Simulation summary

1. P substituting for Co at the Σ5 (310)[001] symmetric tilt grain boundary in fluorite CoSi2, 0.89 nm² per solute atom: r2SCAN (remark: not checked against measurements; the host has moments that may be an artifact; the fracture surfaces are metastable) Rice-Wang embrittlement energy per solute atom, signed negative for embrittlers and positive for cohesion enhancers, solute not redistributed after cleavage -1.54 eV, change in work of separation per unit area (solute left in its as-cleaved position) -0.28 J m-2, surface binding energy of the solute with respect to a substitutional site in bulk CoSi2, solute left in place on cleavage, negative for binding -2.13 eV
2. O-doped Σ11 (113)[1-10] symmetric tilt grain boundary in bcc Mo, 0.99 nm² per solute atom: PBEsol (remark: only its sign in r2SCAN was checked against measurements) Rice-Wang embrittlement energy per solute atom, signed negative for embrittlers and positive for cohesion enhancers, solute at its lowest-energy site on either fracture surface -1.64 eV
3. Cl substituting for Si at the coincidence interface of tetragonal WSi2(110) with Si-terminated 3C-SiC(111), one solute atom per 0.71 nm², matched at 4:9 surface cells, rotated by 0.2°, SiC strained by -1.7% and -2.5%: r2SCAN (remark: this method missed its lab check; an idealized interface, with no sites tried inside the SiC) solute-induced change in the work of separation per solute atom in the Rice-Wang model, solute on the WSi2 side after fracture (negative = embrittling) -1.92 eV, change in Griffith work of interfacial separation due to the solute, per unit area, solute on the WSi2 free surface after cleavage -0.43 J m-2
4. Ni substitution for Cu at the (101)[010] symmetric tilt GB in CuAl2 (θ phase), 0.92 nm² per solute atom: RPBE (remark: not checked against measurements; a lower structure of the clean boundary exists) Rice-Wang embrittlement energy per solute atom, signed negative for embrittlers and positive for cohesion enhancers, solute at its lowest-energy site on either fracture surface 0.09 eV
5. C incorporated on the Si sublattice where Si-terminated CoSi2(111) meets Ti(0001) in a coincidence lattice, one impurity atom per 0.86 nm², near-coincidence match of 7:12 surface cells, in-plane rotation 10.9°, misfit accommodated by straining the titanium -2.2% and -2.2%: r2SCAN (remark: this method missed its lab check; an idealized interface, with no sites tried inside the Ti; the partner has distorted; the fracture surfaces are metastable; the host has moments that may be an artifact; the interface was relaxed in a higher electronic state; a lower, rearranged form isn't counted; the conductor would break within itself first) solute-induced change in the work of separation per solute atom in the Rice-Wang model, solute on the CoSi2 side after fracture (negative = embrittling) 1.78 eV, change in Griffith work of interfacial separation due to the solute, per unit area, solute on the CoSi2 free surface after cleavage 0.33 J m-2
6. B at the (11-24)[1-100] symmetric tilt grain boundary of hcp Ru, 0.65 nm² per solute atom: r2SCAN (remark: only its sign was checked against measurements; the host has moments that may be an artifact) Rice-Wang embrittlement energy per solute atom, signed negative for embrittlers and positive for cohesion enhancers, solute not redistributed after cleavage 0.36 eV, change in work of separation per unit area (solute left in its as-cleaved position) 0.09 J m-2
7. Si substituting for Al at the Σ5 (210)[001] symmetric tilt grain boundary in CsCl-type NiAl, one solute atom per 0.73 nm²: RPBE (remark: not checked against measurements) Rice-Wang embrittlement energy per solute atom, signed negative for embrittlers and positive for cohesion enhancers, solute at its lowest-energy site on either fracture surface -0.12 eV
8. B solute atom at the [1-10]-axis Σ11 symmetric tilt CSL boundary on the (113) plane of fcc Rh, 0.84 nm² per solute atom: r2SCAN (remark: only its sign was checked against measurements) Rice-Wang embrittlement energy per solute atom, signed negative for embrittlers and positive for cohesion enhancers, solute at its lowest-energy site on either fracture surface -0.12 eV, change in the Griffith work of interfacial separation due to the solute (most stable site on either fracture surface) -0.02 J m-2
9. Cl substituting for Si at the coincidence interface of Si-terminated NiSi2(111) with Ti-terminated TiN(111), one solute atom per 0.88 nm², matched at 7:12 surface cells, rotated by 10.9°, TiN strained by -2.8% and -2.8%: r2SCAN (remark: this method missed its lab check; an idealized interface, with no sites tried inside the TiN; the conductor would break within itself first) solute-induced change in the work of separation per solute atom in the Rice-Wang model, solute on the TiN side after fracture (negative = embrittling) -4.03 eV, change in Griffith work of interfacial separation due to the solute, per unit area, solute on the TiN free surface after cleavage -0.73 J m-2
10. Σ3 (111)[1-10] symmetric tilt CSL boundary in CsCl-type RuAl with Al substituted by Co, 0.62 nm² per solute atom: PBEsol (remark: not checked against measurements; the fracture surfaces are metastable) Rice-Wang embrittlement energy per solute atom, signed negative for embrittlers and positive for cohesion enhancers, solute at its lowest-energy site on either fracture surface -0.18 eV
11. interstitial N at the coincidence interface of Si-terminated CoSi2(111) with Ru(0001), one solute atom per 0.86 nm², matched at 7:13 surface cells, rotated by 5.2°, Ru strained by 2% and 2%: RPBE (remark: the same calculation in r2SCAN missed its lab check; an idealized interface, with no sites tried inside the Ru; the conductor would break within itself first) solute-induced change in the work of separation per solute atom in the Rice-Wang model, solute on the CoSi2 side after fracture (negative = embrittling) -0.28 eV
12. N segregated at the Σ3 (111)[1-10] symmetric tilt grain boundary in fcc Ir, 0.77 nm² per solute atom: r2SCAN (remark: only its sign was checked against measurements) Rice-Wang embrittlement energy per solute atom, signed negative for embrittlers and positive for cohesion enhancers, solute at its lowest-energy site on either fracture surface -2.99 eV, change in the Griffith work of interfacial separation due to the solute (most stable site on either fracture surface) -0.62 J m-2